Calculated properties

Compound & System & Functional & Remark & Result \\
\hline
amorphous SiO₂ containing one OH for every six silicon atoms (simulated as Si₃₆O₇₅H₆) & reaction Si-O + CH3OH → Si-OCH3 + H-O of one molecule with one Si-O bond, lowest found in a search over such bonds & rev-vdW-DF2 on r2SCAN+rVV10 geometries & the same calculation in r2SCAN+rVV10 missed its lab check on reaction energies; the glass is a bond-switching model & reaction energy ΔE referenced to the isolated molecule and the bare glass, negative if favorable -0.71 eV \\
surface reaction MoCl₅* + SiH₃* → MoCl₄* + SiH₃Cl* on the mixed Mo/Si-terminated (110) surface of tetragonal MoSi₂ & - & rev-vdW-DF2 & this method puts whole depositions too far uphill & reaction energy at infinite separation of the adsorbed species -0.42 eV \\